Computed values

La3WO6(BO3) (P63); r2SCAN; field gradient Vzz (La) -12.4 ×10²¹ V/m²; field gradient's asymmetry (La) 0.27; quadrupole coupling size (La) 61.8 MHz; highest NQR line (La) 13.2 MHz; field gradient Vzz (W) -33.6 ×10²¹ V/m²; field gradient's asymmetry (W) 0.00
Ba₂IrSbN (P4/mmm, No. 123); r²SCAN+rVV10; field gradient Vzz (Ba) 12.6 ×10²¹ V/m²; field gradient's asymmetry (Ba) 0.26; quadrupole coupling size (Ba) 71.9 MHz; highest NQR line (Ba) 36.3 MHz; field gradient Vzz (Sb) 45.2 ×10²¹ V/m²; field gradient's asymmetry (Sb) 0.00
KAg2Zn2Cl7 (R32); r²SCAN+rVV10; field gradient Vzz (K) -1.40 ×10²¹ V/m²; field gradient's asymmetry (K) 0.00; quadrupole coupling size (K) 2.05 MHz; highest NQR line (K) 1.02 MHz; field gradient Vzz (Ag) 15.5 ×10²¹ V/m²; field gradient's asymmetry (Ag) 0.00
K₃Ce₃HfS₈ (R3̄m, No. 166); r²SCAN+rVV10; field gradient Vzz (K) -1.71 ×10²¹ V/m²; field gradient's asymmetry (K) 0.08; quadrupole coupling size (K) 2.49 MHz; highest NQR line (K) 1.25 MHz; field gradient Vzz (Hf) 2.46 ×10²¹ V/m²; field gradient's asymmetry (Hf) 0.00
Nb₆FeRh (I4/mmm, No. 139); r2SCAN; field gradient Vzz (Fe) -4.05 ×10²¹ V/m²; field gradient's asymmetry (Fe) 0.00; field gradient Vzz (Rh) -3.46 ×10²¹ V/m²; field gradient's asymmetry (Rh) 0.00
Ni3AuP8 (R-3); r2SCAN; field gradient Vzz (Ni) -2.14 ×10²¹ V/m²; field gradient's asymmetry (Ni) 0.32; quadrupole coupling size (Ni) 8.38 MHz; highest NQR line (Ni) 4.26 MHz
NaVS₂ (R3m, No. 160); r2SCAN; field gradient Vzz (Na) -0.82 ×10²¹ V/m²; field gradient's asymmetry (Na) 0.07; quadrupole coupling size (Na) 2.05 MHz; highest NQR line (Na) 1.03 MHz; field gradient Vzz (V) -5.85 ×10²¹ V/m²; field gradient's asymmetry (V) 0.67
Sr₂Ca₅Al₂ (Cmce, No. 64); r2SCAN; field gradient Vzz (Sr) -1.04 ×10²¹ V/m²; field gradient's asymmetry (Sr) 0.37; quadrupole coupling size (Sr) 7.64 MHz; highest NQR line (Sr) 1.26 MHz; field gradient Vzz (Al) -1.86 ×10²¹ V/m²; field gradient's asymmetry (Al) 0.76
Ag₃InTiTe₄ (P4̄3m, No. 215); r²SCAN+rVV10; field gradient Vzz (Ag) -2.69 ×10²¹ V/m²; field gradient's asymmetry (Ag) 0.00; field gradient Vzz (In) 0.00 ×10²¹ V/m²; field gradient Vzz (Ti) 0.00 ×10²¹ V/m²; field gradient Vzz (Te) -1.51 ×10²¹ V/m²; field gradient's asymmetry (Te) 0.00
K₂Mo₂O₇ (C2/m, No. 12); r2SCAN; field gradient Vzz (K) 0.82 ×10²¹ V/m²; field gradient's asymmetry (K) 0.93; quadrupole coupling size (K) 1.20 MHz; highest NQR line (K) 0.680 MHz; field gradient Vzz (Mo) 3.95 ×10²¹ V/m²; field gradient's asymmetry (Mo) 0.26
Li₃VCl₆ (C2, No. 5); r²SCAN+U; field gradient Vzz (V) 7.52 ×10²¹ V/m²; field gradient's asymmetry (V) 0.49; quadrupole coupling size (V) 9.46 MHz; highest NQR line (V) 1.98 MHz
CeTcSi (Pnma, No. 62); r2SCAN; field gradient Vzz (Tc) 8.65 ×10²¹ V/m²; field gradient's asymmetry (Tc) 0.46; quadrupole coupling size (Tc) 27.0 MHz; highest NQR line (Tc) 4.42 MHz; field gradient Vzz (Si) -1.95 ×10²¹ V/m²; field gradient's asymmetry (Si) 0.97